CaTl₂O₄ (Fd3̄m), ion: Ca, by: vacancy, directions: 1 | r²SCAN (on a learned potential's structures, which DFT didn't relax again where its forces were small, with any size correction from that potential's own relaxations) | calcium vacancy migration energy 0.46 eV
CaPb2F6 (P-3), ion: Ca, by: vacancy, directions: 1 | r²SCAN+rVV10 (on a learned potential's structures, which DFT didn't relax again where its forces were small, with any size correction from that potential's own relaxations) | calcium vacancy migration energy 0.01 eV
Ca₂BaKSb₂F (I4mm) | r²SCAN (on a learned potential's structures, which DFT didn't relax again where its forces were small, with any size correction from that potential's own relaxations) | calcium vacancy migration energy 0.48 eV
Ca3AsN (Pnma), ion: Ca, by: vacancy, directions: 1 | r²SCAN (on a learned potential's structures, which DFT didn't relax again where its forces were small, with any size correction from that potential's own relaxations) | calcium vacancy migration energy 0.52 eV